## PbCs2O2 (P-1)
r2SCAN+rVV10 results
VB1–VB2 splitting: 0.10 eV

## Ba3AsP2 (P-62m)
r2SCAN+rVV10 results
formation energy: -1.3 eV per atom

## Au5Cu2La4 (P2/m)
r2SCAN results
bandwidth of hyperbolic dispersion: 0.00 eV
average interband ε₂ between 800 and 2500 nm: 40

## CdCu2Cs2Br6 (C2/m)
r2SCAN+rVV10 results
4p-projected electron count per Br site in the occupied bands: 5.6
centroid of the occupied Br 4p PDOS (E_VBM = 0): -2.94 eV

## ZnIr4Hf2Sc (R-3m)
r2SCAN results
minimum hafnium–iridium bond distance d_min: 2.71 Å
minimum scandium–iridium bond distance d_min: 2.74 Å
minimum iridium–zinc bond distance d_min: 2.77 Å

## C10H6CoN6NaO8 (P-1)
r2SCAN+rVV10 results
electron effective mass at 3° from [111]: 4.5 m_0
electron effective mass at 14° from [11−1]: 11 m_0

## PdSc3O (I4/mcm)
r2SCAN results
mean atoms-in-molecules (AIM) charge on Sc: 1.47 e
mean atoms-in-molecules (AIM) charge on Pd: -2.85 e
mean atoms-in-molecules (AIM) charge on O: -1.55 e

## AlNi6Mn (P4/mmm)
r2SCAN results
mean atoms-in-molecules (AIM) charge on Mn: 0.69 e
mean atoms-in-molecules (AIM) charge on Ni: -0.45 e
mean atoms-in-molecules (AIM) charge on Al: 2.04 e

## Cu2(AsO4)Cl (P21/m)
HSE06 results
computed band-gap energy: 3.2 eV

## Au4Y3Si2 (C2/m)
r2SCAN results
zz component of the Si electric-field-gradient tensor in its principal axis system: 0.40 ×10²¹ V/m²
EFG asymmetry parameter η at the Si site: 0.55

## Ga2Sr5 (C2/c)
r2SCAN results
atomic volume: 41 Å³/atom

## ScTeO3F (Pnna)
r2SCAN results
VB1–VB2 splitting: 0.00 eV